{"formula": "Ni₃Pb", "sg": "Pm-3m, No. 221", "case": "on the lattice of Pd3Pb", "xc": "BLYP", "maximum local spin moment [Bohr magnetons]": 0.000}
{"formula": "LaNi₂S₄", "sg": "I4₁/a, No. 88", "case": "spins ferromagnetic", "xc": "PBEsol", "maximum local spin moment [Bohr magnetons]": 0.273}